Within r2SCAN, orthorhombic Cu2ZrO5 [Fdd2] is found to have an E_form of -1.7 eV per atom.
Within optB86b-vdW, orthorhombic GaSbS3 [Pnma] is found to have an average volume per atom of 23 Å3/atom.
Within r2SCAN, orthorhombic YAl4N5 [Pca21] is found to have an average volume per atom of 11 Å3/atom.
Within r2SCAN+U, ZrTiO3 [P212121] is found to have a net magnetic moment μ of 0.1 μ_B/atom.
orthorhombic Ni(SH)Br [Pmn21] was studied in HSE06, where its theoretical Eg equals 2.5 eV.
Within r2SCAN, monoclinic Pd4SnH2 [C2] is found to have a net magnetic moment μ of 0.0 μ_B/atom.
Within PBEsol+DMFT at 600 K with U = 6.4 eV and a fixed double counting, CaFeNiP2 [I-4m2] (u: 6.4, double counting: fixed, bands: pbesol, kelvin: 600) is found to have a share of the density of states projected onto magnetic ions at the poorer gap edge in dynamical mean-field theory (0 if there is no gap or a wide band sets it) of 0.00 %.
orthorhombic CaZn2CoTe4 [Pnma] was studied in r2SCAN, where its E_form equals -0.6 eV per atom.
Within r2SCAN, trigonal Mg2SnF6 [P-31m] is found to have a ρ of 3.83 g/cm3, a formation energy with respect to competing phases of 64 meV/atom and an E_coh of 4.62 eV per atom.
Within r2SCAN, orthorhombic AlRhZrO5 [Pca21] is found to have a ρ of 5.55 g/cm3, a formation energy with respect to competing phases of 93 meV/atom and an E_coh of 6.25 eV per atom.
tetragonal Hf5Ti2B2 [I4/mmm] was studied in r2SCAN, where its net magnetic moment μ equals 0.0 μ_B/atom.
monoclinic Sc6MnNi [P21/m] was studied in r2SCAN, where its E_form equals -0.1 eV per atom.
Cu2ZnO2 [P1] was studied in r2SCAN, where its net magnetic moment μ equals 0.0 μ_B/atom.
Within r2SCAN+rVV10, ErO(SeH) [P4/nmm] is found to have an E_form of -2.2 eV per atom.
Within r2SCAN, RhPt3Zn4 [P4/mmm] is found to have a net magnetic moment μ of 0.0 μ_B/atom.
cubic Nb3MoMn8Sn4 [Pm-3m] was studied in r2SCAN, where its largest site-resolved magnetic moment equals 3.51 Bohr magnetons, its μ0M equals 0.96 T and its magnitude of the spin polarization at the Fermi level equals 22 %.
Within r2SCAN+rVV10, YBiIrO5 [P21/c] is found to have a net magnetic moment μ of 0.0 μ_B/atom.
Within r2SCAN+U, LiZn2CoMn2O8 [Cmc21] is found to have a volume expansion on Li insertion, relative to the empty host of 3.4 %, an average voltage for complete lithium deintercalation of 4.09 V, an average lithium binding energy of 4.09 eV, an energy above the convex hull of competing phases for the host emptied of all lithium of 52 meV/atom and a max. strain at 100% Li removal of 2.9 %.
Within PBEsol+DMFT at 600 K with a fixed double counting, paramagnetic, cubic Ti8VCr3Sn4 [P-43m] (double counting: fixed, bands: pbesol, kelvin: 600) is found to have a DMFT bandgap Eg in the PM phase of 0.0 eV, a DMFT mass renormalization of 2.41, a γ per formula unit (DMFT) of 106.4 mJ/(mol K²), a long-lived local magnetic moment (DMFT) of 1.95 Bohr magnetons and a DMFT local moment μ_loc (instantaneous) of 2.86 Bohr magnetons.
Within r2SCAN+U, Mg3MnFe4Mo4O16 [Cm] is found to have a modulus of rigidity of 65 GPa and a Young's modulus of 174 GPa.
monoclinic WSe3 [P2] was studied in r2SCAN+rVV10, where its ρ equals 7.26 g/cm3, its formation energy with respect to competing phases equals 23 meV/atom and its E_coh equals 4.56 eV per atom.
Within r2SCAN, the (20-1) surface of V2(CN2)N2 [C2/m] is found to have a work function of 4.9 eV.
Within r2SCAN+rVV10, monoclinic YCuS2 [P21/c] is found to have a ρ of 4.90 g/cm3 and an E_coh of 5.28 eV per atom.
hexagonal SrZn2MoN4 [P6522] was studied in r2SCAN, where its ρ equals 5.60 g/cm3, its formation energy with respect to competing phases equals 67 meV/atom and its E_coh equals 4.24 eV per atom.
tetragonal V3Rh2 [I4/mmm] was studied in r2SCAN, where its largest site-resolved magnetic moment equals 1.26 Bohr magnetons, its μ0M equals 0.00 T, its magnitude of the spin polarization at the Fermi level equals 0.00 % and its ferromagnetic stabilization energy relative to the lowest competing magnetic order equals -67 meV per magnetic atom.
NdFeSi [P4/nmm] was studied in r2SCAN, where its bulk elastic modulus equals 78 GPa.
rhombohedral TiRu2P3 [R-3m] was studied in r2SCAN+rVV10, where its net magnetic moment μ equals 0.0 μ_B/atom.
Within r2SCAN, SnGe5Si [R-3m] is found to have an average volume per atom of 24 Å3/atom.
Within r2SCAN, LiNO3 [P6122] is found to have a net magnetic moment μ of 0.0 μ_B/atom.
Within r2SCAN, the (0001) surface of Co3Ni4Cu [R-3m] is found to have a surface formation energy of 1.8 J m-2.
Within r2SCAN+U, V2MoO5 [Cmcm] is found to have a theoretical Eg of 0.2 eV.
Within r2SCAN, a (001)-oriented tetragonal MoFe3Al6Si2 surface [P4/mmm] is found to have a surface formation energy of 1.7 J m-2.